DFT results

Within DFT (r2SCAN), an Au-on-Co substitution (Au(Co)) in CoNi (space group #187) (1 in 18) is found to have an average DOS within approximately ±0.4 eV of the Fermi level of 0.978 states/eV per atom, a near-EF spin polarization of -69.86 %, a total spin magnetic moment of the cell of 42.98 μ_B and a largest single-site spin moment (m_max) of 1.889 μ_B.

Within DFT-PBEsol, a neutral Sb vacancy (V(Sb)) in Pt6InSb (space group #123) (32-atom cell) is found to have an average DOS within approximately ±0.4 eV of the Fermi level of 0.607 states/eV per atom.

Mg3SbAsP4 (space group #215) was studied in DFT (r2SCAN), where its average DOS within approximately ±0.4 eV of the Fermi level equals 0.216 states/eV per atom and its highest zone-center phonon frequency of the computed cell equals 331.1 1/cm.

A neutral Te vacancy (V(Te)) (next to 2 La and 4 Te) in a sheet of LaYTe6 (32-atom cell) was studied in AM05, where its average DOS within approximately ±0.4 eV of the Fermi level equals 0.252 states/eV per atom.

Within rev-vdW-DF2, a neutral S vacancy (next to 1 Mo and 2 Re) in WMo2ReS8 (space group Pmm2) (24-atom cell) (remark: doubtful: the average over energy may be far from the value at the Fermi level itself, and can even change the other way) is found to have an average DOS within approximately ±0.4 eV of the Fermi level of 0.159 states/eV per atom.

Within DFT (r2SCAN), a neutral Nb-on-Al antisite defect (Nb(Al)) in NbRu2Al (space group #225) (32-atom cell) (remark: doubtful) is found to have an average DOS within approximately ±0.4 eV of the Fermi level of 0.236 states/eV per atom.

Within DFT (LDA), a neutral Sn vacancy (V(Sn)) (site 3 of 3) in CuSnO2 (space group #6) (24-atom cell) is found to have an average DOS within approximately ±0.4 eV of the Fermi level of 0.424 states/eV per atom.

Within DFT-PBE, a neutral Al vacancy (V(Al)) in InAlB2P4 (space group #160) (32-atom cell) is found to have an average DOS within approximately ±0.4 eV of the Fermi level of 0.209 states/eV per atom.

Within rev-vdW-DF2, Nb substituting for Mo in MoPtTe4 (space group P-6m2) (1 in 4) is found to have an average DOS within approximately ±0.4 eV of the Fermi level of 0.460 states/eV per atom.

Within DFT-PBEsol, a neutral Ti vacancy (V(Ti)) (site 1 of 2) in Ti4MoN5 (space group #12) (30-atom cell) is found to have an average DOS within approximately ±0.4 eV of the Fermi level of 0.360 states/eV per atom.

Within DFT (r2SCAN), a neutral Ti-on-Br antisite defect (Ti(Br)) in titanium(III) bromide (space group #148) (32-atom cell) (remark: doubtful: the average over energy may be far from the value at the Fermi level itself, and can even change the other way) is found to have an average DOS within approximately ±0.4 eV of the Fermi level of 0.312 states/eV per atom.

Th2CoAu3 (space group #187) was studied in DFT (r2SCAN), where its average DOS within approximately ±0.4 eV of the Fermi level equals 0.845 states/eV per atom, its near-EF spin polarization equals -25.94 % and its largest single-site spin moment (m_max) equals 1.820 μ_B.